Calculated properties

compound & symmetry & case & method & mean binding energy of K in the voids [eV per atom] & mean voltage on filling with K [V] & swelling on filling with K [%] & K atoms taken up per formula unit & energy above rivals once filled with K [meV per atom] \\
\hline
TiOF2 & P-6m2 & element: K & r2SCAN & 2.75 & 2.75 & 1.8 & 0.33 & 24 \\